{"compound": "TbMoO₄F", "space_group": "P2₁/c", "system": "(001) surface plane", "method": "DFT-r2SCAN", "surface energy [J/m2]": 0.66}
{"compound": "AgZnGaTe₃", "space_group": "Cm", "system": "(010) surface plane", "method": "DFT-r2SCAN", "surface energy [J/m2]": 0.26}
{"compound": "Sr₂RuTaO₆", "space_group": "C2/m", "system": "(100) surface plane", "method": "DFT-r2SCAN", "surface energy [J/m2]": 1.36}
{"compound": "YC", "space_group": "Fm-3m", "system": "(311) surface plane", "method": "DFT-r2SCAN", "surface energy [J/m2]": 0.61}
{"compound": "PHS₂", "space_group": "Pna2₁", "system": "(120) surface plane", "method": "DFT-r2SCAN", "surface energy [J/m2]": 0.07}
{"compound": "KNiPO₄", "space_group": "Pna2₁", "system": "(110) surface plane", "method": "r2SCAN+U", "surface energy [J/m2]": 0.60}
{"compound": "LiMg3Pb2", "space_group": "Pn-3m", "system": "(210) surface", "method": "DFT-r2SCAN", "surface energy [J/m2]": 0.56}
{"compound": "α-GeTe", "space_group": "R3m", "system": "(01-12) surface", "method": "r2SCAN+D4", "surface energy [J/m2]": 0.33}